Crystal  Space group  Method  Figure of merit zT at 900 K and optimal electron doping, with κ_l scaled from its 300 K value
BaGe2O5  Cmce, no. 64  derived from AMSET without the carriers' screening of phonons (r²SCAN's bands fitted to HSE06's, with spin-orbit coupling), and from the phonons' Boltzmann equation (r²SCAN)  0.104
zircon-type LuVO4  I41/amd, no. 141  derived from AMSET without the carriers' screening of phonons (r²SCAN's bands fitted to HSE06's, with spin-orbit coupling), and from the phonons' Boltzmann equation (r²SCAN)  0.088